Calculated properties

Q: What does vdW-DF-C09 give for the (100) surface plane of monoclinic Ti₂GeSi₃ in C2, monoclinic (4.2 Å film)?
A: The computed bandgap energy is 0.0 eV.